{"compound": "SrCoCuZn", "space_group": "No. 160", "method": "optB88-vdW", "remark": "doubtful: it includes the strain energy of another functional's geometry", "formation energy from the elements [eV/atom]": -0.04}
{"compound": "Cd3MnTe4", "space_group": "No. 160", "method": "SevenNet-l3i5 (machine-learned potential)", "min. optical phonon freq. at Γ (imag. as negative) [cm-1]": 23.43}
{"compound": "V4Pd4AgAu3", "space_group": "No. 5", "system": "(001) biaxial strain, ε = -1%", "method": "DFT-r2SCAN", "mean density of states in a window of roughly ±0.4 eV centred on EF [states/eV per atom]": 0.841, "spin polarization near EF [%]": 41.76, "max. atomic spin moment ms [μB]": 1.700}
{"compound": "WTiIr2O8", "space_group": "Cmm2", "system": "+0.5% biaxial strain in the (100) plane", "method": "DFT-PBEsol", "calculated minimum direct band gap [eV]": 0.731}
{"compound": "brownmillerite Sr2In2O5", "space_group": "Ima2", "system": "-1.5% uniaxial strain along [010]", "method": "DFT-PBEsol", "calculated band gap [eV]": 0.97}
{"compound": "Mo4Rh8Co3Ru", "space_group": "No. 8", "method": "BEEF-vdW", "calculated band gap [eV]": 0.00}
{"compound": "ZrMn6GaSi5", "space_group": "No. 187", "method": "DFT-HSE06", "remark": "doubtful", "cell volume per atom [A^3/atom]": 15.2}
{"compound": "K2SBr3Cl3", "space_group": "Fmm2", "method": "DFT-HSE06", "calculated band gap [eV]": 2.43}